SiO2(101) (α-cristobalite, 4.9 single silanols/nm²), gain peak (mostly the rock of CH3 bonded to O) in the infrared difference spectrum (after less before, reacting groups only, field normal to the surface, 20 cm-1 line width) of the step O-H* + Si(nPr)(OMe)3 → O-Si(OMe)3* + C3H8, A_cell = 1.6 nm²; r²SCAN+rVV10 (remark: not checked against measurements; the product may have lower forms); infrared intensity gained (per cell, as that of one line of the same height): 4.1 km/mol
the transition state in the aqueous cleavage of the Ga-O bond of GaCl2(H2O)-OGa(OH)2(H2O) (a cluster model of Ga2O3) by OH⁻, 3 further explicit waters, etchant at 1 mol/L, hydrolysis; at this point: Ga-O breaks; ωB97M-V/SMD//B3LYP-D4; Ga-O Wiberg bond order (bond to the leaving group): 0.16; intrinsic atomic orbital charge on the central Ga: 1.03 e; intrinsic atomic orbital charge on the leaving O: -0.86 e
otherwise clean Ge(001)-2×1, reaction Br* + H* → HBr(g) (recombinative desorption) at facing atoms of two dimer rows (Ge-Br and Ge-H), 2.56 nm² cell; rev-vdW-DF2//r²SCAN+rVV10 (remark: r2SCAN+rVV10 missed its lab check on barriers; no saddle was found); activation barrier: 1.51 eV
single Fe impurity in OSG (SiCOH) with a CH3/Si ratio of 1, charge state 0, ground-state site in each structural model, averaged over models; DFT-r2SCAN (remark: this method missed its lab check; the glass is a bond-switching model); distance from Fe to its nearest atom: 1.64 Å
wurtzite aluminium nitride, vacancy-yttrium pair (Va_Al–Y_Al), charge 0, spin 3/2, about Cs symmetry, nucleus: Al with 4 N at 1.87 to 1.88 Å, 1.88 Å from the atom with the most spin, mean of 2 alike; PBEsol on HSE06 geometries; net spin on the atom (in its Voronoi cell): 0.002 electrons
CH3CH2OH* + Cl* → CH3CH2O* + HCl* over Ir(111) at an Cl precoverage of 7.8 per nm², lateral cell area: 1.03 nm²; rev-vdW-DF2 (remark: the barrier may be too high, as the path starts above the reactants' lowest state; the layer rearranges into a higher form than its reference, and a lower one may exist; the search may have missed a lower arrangement of the layer); O-H distance in the transition state (breaking bond): 1.28 Å; H-Cl distance in the transition state (forming bond): 1.49 Å; magnitude of the transition state's imaginary frequency (rigid slab): 367 cm-1; net Bader charge on the adsorbate in the transition state: -0.44 e; zero-point correction to the forward barrier: -0.18 eV
a-Ta2O5 (4.7 OH/nm²), N atom (in C8H26HfN4; bonded to H, 2 C and Hf; donating an H bond to O; one of 2 alike) of reacted Hf(NMe2)4 (turned into C8H26HfN4 (with H2 from the slab, on O)), adsorbed at a surface density of 0.79 × 10¹⁴ per cm²; HSE06 ΔSCF on r²SCAN+rVV10 geometries (remark: its lab check passed, but had no case like this; one small patch, and a learned potential made the glass; the surface is metastable, as it has a lower form; other products may be lower); core-level N 1s binding energy (from the vacuum level of the adsorbate-free surface, calibrated to one measured line): 404.95 eV
the reaction CHCHCCHCH2CHC* + O* → CCHCH2CHCCHC* + OH* on Pt(111); harmonic transition-state theory on RPBE//rev-vdW-DF2; log10 of the forward rate constant in s⁻¹ (200 °C, per site at unit coverages): -2.4; log10 of the forward rate constant in s⁻¹ (300 °C, per site at unit coverages): 0.4; log10 of the forward rate constant in s⁻¹ (400 °C, per site at unit coverages): 2.3; log10 of the backward rate constant in s⁻¹ (300 °C, per site at unit coverages): 1.8
the reactant complex of the gas-phase reaction Hf(N(CH3)2)3Cp + HOSiH2OSiH2OH → Hf(OSiH2OSiH2OH)(N(CH3)2)2Cp + HN(CH3)2, singlet; path: direct proton transfer from the second OH; second reactant: a molecular model of a pair of neighbouring silanols; surface modeled: silica; PW6B95-D3(BJ)//ωB97X-D3(BJ) (remark: not checked against measurements); enthalpy at 298 K relative to the separated reactants: -83.4 kJ/mol
hafnium dioxide (HfO2) in Pca2_1, No. 29, strontium-strontium pair (Sr_Hf–Sr_Hf), charge -1, spin 1/2, about C1 symmetry, nucleus: Sr with 8 O at 2.33 to 2.96 Å, part of the defect, 2.33 Å from the atom with the most spin; PBEsol on HSE06 geometries (remark: the electron may be partly the host's own); quadrupole coupling eQVzz/h of ⁸⁷Sr: -80.5 MHz; net spin on the atom (in its Voronoi cell): 0.022 electrons
the gas-phase dissociative ionization e⁻ + GeMe3(OSiH3) → GeMe2(OSiH3) + CH3⁺ + 2 e⁻; CCSD(T)//ωB97X-D3(BJ) (remark: not checked against measurements); thermochemical threshold energy at 0 K: 13.30 eV
amorphous InGaZnO_x (In/Ga/Zn molar ratio 3/2/1), O atom (bonded to 2 In, 1 Ga and 1 Zn; 2.72 Å from the defect) at interstitial H (charge -1; as H on metal; nearest metals In at 1.8 Å, In at 1.9 Å, Ga at 2.9 Å, Ga at 3.0 Å and Ga at 3.1 Å); LAK on r²SCAN geometries (remark: such values missed their lab check; a learned potential made the glass; usually not the lowest form at this charge; includes a lasting rearrangement of the glass); quadrupole coupling C_Q of ¹⁷O: -2.57 MHz
the aqueous conversion of [CeCl2(OH)(H2O)4]⁺ (pentagonal bipyramidal, singlet) to [CeCl2(OH)(H2O)3]⁺ (octahedral, singlet), balanced by liquid water; LC-ωPBE-D3(BJ)/SMD//B3LYP-D4 with no outer waters (remark: not checked against measurements); standard Gibbs energy change at 25 °C: 14.4 kJ/mol
aqueous Sn-O scission with HF2⁻ as the etching species (Sn(OH)3-OSn(OH)3 cluster for SnO2), explicit solvation by 2 further H2O, 1 mol dm⁻³ etchant, mechanism in which the metal first coordinates the new ligand; PBE0-D3(BJ)/SMD//B3LYP-D4 (remark: this method missed its lab check; the metal has fewer neighbors than in many solids, so may react far more easily than its film; the metal may hold too few waters; ωB97M-V's barriers on metals are below measured ones; forms with a further bridge, which can be much lower, were left out); Gibbs energy barrier at 25 °C (largest rise from the reactants or any minimum reached first): 51.6 kJ/mol; log10 of the Eyring rate per bond in s⁻¹ (25 °C, 1 mol/L of etchant): 3.8
hydroxylated α-Al2O3(0001) surface with 15.3 bridging OH groups per nm², band of the rock of CH3 bonded to C (mixed with the C-C stretch of CH3 bonded to C; 2 modes per cell) at the reacting site after the step O-H* + Ru(EtCp)2 → O-Ru(EtCp)* + EtCpH, A_cell = 1.4 nm²; DFT-PBEsol (remark: not checked against measurements; the product may have lower forms; rough, from few k-points); infrared intensity (per cell, summed over both in-plane directions): 3.8 km/mol
rutile TiO2 with 1 P for Ti and 1 N for O in 16 formula units, lowest arrangement found, stress-free, space group Cm, the ideal rutile cell's axes a ≤ b, single domain at 0 K and fixed strain; DFT-PBEsol (remark: the same calculation in r2SCAN+rVV10 missed its lab check; the rutile cell is partly reconstructed; the rutile cell can't hold a distortion that may lower it; the cell is polar, so this may be a frozen ferroelectric's response; undoped rutile TiO2 comes out much too soft); permittivity between fields of ±1 MV/cm (along c): 175; polarization induced by 1 MV/cm (along c): 15.36 μC/cm²; energy density stored at 1 MV/cm (along c): 7.24 J/cm³
clean rutile TiO2(110) surface, C atom (in C2H3O2; bonded to 2 O and C) of reacted acetic acid (split into C2H3O2 (on Ti) and H (on O)), adsorbed at a surface density of 0.87 × 10¹⁴ per cm²; HSE06 ΔSCF on r²SCAN+rVV10 geometries (remark: other products may be lower; less sure, as electrons probably drifted into a level that the hole pulls down); core-level C 1s binding energy (from the vacuum level of the adsorbate-free surface, calibrated to one measured line): 294.95 eV
amorphous In-Zn oxide (In:Zn = 1:2), O atom (bonded to 4 Zn; to 1 In and 4 Zn without the defect; 2.50 Å from the defect) at an O vacancy (charge +2; the missing O was bonded to 3 Zn; nearest metals Zn at 2.1 Å, Zn at 2.2 Å, Zn at 2.8 Å, Zn at 2.8 Å and Zn at 3.2 Å); DFT-r2SCAN (remark: such values missed their lab check; a learned potential made the glass); quadrupole coupling C_Q of ¹⁷O: -1.78 MHz; field-gradient asymmetry η: 0.61
bare Ni(111) surface, ordered monolayer of the amine C18H39N (R-NH2 → RNH2*, R = octadecyl), molecules packed at 4.81 per nm², 1 to a cell; optB88-vdW on rev-vdW-DF2 geometries (remark: not checked against measurements; uncertain by about 0.2 μB); change in the ferromagnetic slab's spin moment on coating: -0.2 μB per molecule
(2×1) Si(100) with Cl on every dimer atom, one each, etch step (*O)2(*SiCl)SiCl + Cl(g) → (*O)2SiCl2 + *SiCl• (Cl• breaking the Si-Si dimer bond; O inserted in two of its back bonds), A = 1.18 nm² per surface cell; HSE06-D3(BJ)//r²SCAN+rVV10 with a CCSD(T) cluster correction (remark: not checked against measurements; its electronic state is in doubt; without the halogen atom's spin-orbit coupling); reaction energy (from the separated reactants to the product): -1.91 eV
c-boron nitride, silicon-beryllium pair (Si_B–Be_B), charge state 0; DFT-r2SCAN (remark: such values missed their lab check); initial-state N 1s binding-energy shift from the perfect crystal (one atom 1.0 Å from the defect's centre): -0.68 eV; initial-state N 1s binding-energy shift from the perfect crystal (mean over 2 atoms 2.1 Å from the defect's centre, the lower in value of 2 sorts there): -1.06 eV; initial-state N 1s binding-energy shift from the perfect crystal (mean over 2 atoms 2.1 Å from the defect's centre, the higher in value of 2 sorts there): 0.36 eV; initial-state N 1s binding-energy shift from the perfect crystal (one atom 2.8 Å from the defect's centre): -1.26 eV; initial-state N 1s binding-energy shift from the perfect crystal (one atom 2.9 Å from the defect's centre): 0.38 eV
luzonite-type Ga0.75Al0.25As, bromine on the arsenic site, chemically ordered alloy; DFT-r2SCAN; Bader charge of the Br atom (defect charge +2): -0.68 e; Bader charge of the Br atom (defect charge 0): -0.72 e
aqueous-phase hydrolysis of the Hf-O linkage by water in the Hf(OH)F2-OHf(OH)3 cluster representing HfO2, hydrolyzed in pure water, 3 more waters included explicitly; ωB97M-V/SMD//B3LYP-D4 (remark: this method missed its lab check; the metal has fewer neighbors than in many solids, so may react far more easily than its film; the metal may hold too few waters; ωB97M-V's barriers on metals are below measured ones; forms with a further bridge, which can be much lower, were left out); Gibbs energy barrier at 25 °C (largest rise from the reactants or any minimum reached first): 62.8 kJ/mol; log10 of the Eyring rate per bond in s⁻¹ (25 °C, in pure water): 1.8
clean (10-10) surface of GaN, C atom (bonded to 3 H and O) of intact adsorbed MeOH, adsorbed at a surface density of 1.01 × 10¹⁴ per cm²; r²SCAN ΔSCF on r²SCAN+rVV10 geometries (remark: its lab check passed, but had no case like this; at best metastable, as a reacted form is lower); core-level C 1s binding energy (from the vacuum level of the adsorbate-free surface, calibrated to one measured line): 292.16 eV
the gas-phase protolysis Al(N(CH3)2)3 + N2H4 → Al(N(CH3)2)2(NH2NH) + HN(CH3)2; transition-state theory with Eckart tunneling on r²SCAN-D4//ωB97X-D3(BJ) (remark: the same calculation in ωB97M-V missed its lab check on rates; a lower saddle may exist; overstated, as the saddle lies below the reactants); log10 of the rate constant in cm³ molecule⁻¹ s⁻¹ (100 °C, high-pressure limit): -9.7; log10 of the rate constant in cm³ molecule⁻¹ s⁻¹ (200 °C, high-pressure limit): -10.5; log10 of the rate constant in cm³ molecule⁻¹ s⁻¹ (300 °C, high-pressure limit): -11.0; log10 of the rate constant in cm³ molecule⁻¹ s⁻¹ (400 °C, high-pressure limit): -11.4
β-trisilicon tetranitride, rhodium in an interstitial position, charge -3, atom: Si with 4 N at 1.82 to 1.93 Å and 1 Rh at 2.38 Å, 2.4 Å from the defect; PBEsol ΔSCF on r²SCAN geometries (remark: such values missed their lab check; metastable, as the same atoms form a lower defect; the frozen core may make Si's shifts 10 to 20% too large); core-level Si 2p binding-energy shift (relative to the perfect crystal): -2.26 eV
gaseous SiMeCl3, name: trichloro(methyl)silane; binary-encounter-Bethe (BEB) theory on G0W0 levels//ωB97X-D3(BJ) (remark: this method missed its lab check); peak total electron-impact ionization cross section: 15.8 Å²
the aqueous oxidation of the Si-Ge bond of Si(GeH3)3-GeH3 (a cluster model of SiGe) by H2SO5, 3 further explicit waters, etchant at 1 mol/L, its parts already together, one-step oxidation; PBE0-D3(BJ)/SMD//B3LYP-D4 (remark: this method missed its lab check; ωB97M-V's barriers for Ge and SiGe are far above those from measured etch rates); Gibbs energy barrier at 25 °C (largest rise from the reactants or any minimum reached first): 118.9 kJ/mol; log10 of the Eyring rate per bond in s⁻¹ (25 °C, 1 mol/L of preassociated etchant): -8.0
bare GaSb(110), etch step *Ga + *SbH2 + HBr(g) → *Ga-Br + SbH3(g) (HBr turning SbH2 into SbH3; once the site has reacted with 2 HBr), 1.58 nm² cell; r²SCAN+rVV10 (remark: the saddle covers only a later part of the step); Ga-Br distance at the transition state (a bond that the reaction forms): 2.54 Å; Sb-H distance at the transition state (a bond that the reaction forms): 2.05 Å; Br-H distance at the transition state (a bond that the reaction breaks): 1.70 Å; Sb-Ga distance at the transition state (a bond that the reaction breaks, shorter of two): 2.72 Å; Sb-Ga distance at the transition state (a bond that the reaction breaks, longer of two): 3.14 Å; lower bound on the transition state's imaginary frequency: 330 cm-1
reaction Rh(MeCp)(chd)* → Rh(MeCp)* + chd* on Rh(211) precovered with 7.3 CO per nm², 1.78 nm² cell, chd: 1,3-cyclohexadiene; rev-vdW-DF2 (remark: the saddle has no imaginary mode on a rigid slab; the layer rearranges into a higher form than its reference, and a lower one may exist; the saddle is mainly another motion than the bond's breaking); Rh-C distance in the transition state (breaking bond): 3.35 Å; net Bader charge on the adsorbate in the transition state: 0.37 e; zero-point correction to the forward barrier: -0.09 eV
TiTaN2 in I4_1/amd, No. 141, niobium on the titanium site, chemically ordered alloy; optB86b-vdW on r²SCAN geometries (remark: not checked against measurements); solution energy (against bulk Nb and bulk Ti): 1.86 eV
gas-phase abstraction Co(EtCp)2 + H → Co(cyclo[C(CH2CH2)CHCHCHCH])(EtCp) + H2; ωB97X-D3(BJ) (remark: a species has a lower, rearranged form); reaction entropy at 298 K and 1 bar: 29.0 J/(mol K); zero-point contribution to the reaction enthalpy: -13.8 kJ/mol